According to Stillinger-Weber (force field), a two-dimensional (2D) nanosheet of ordered MoTe<sub>0.25</sub>Se<sub>0.25</sub>S<sub>1.5</sub> has an energy of mixing from Mo2SeS3 and Mo2TeS3 as such sheets of 1.694 meV/atom.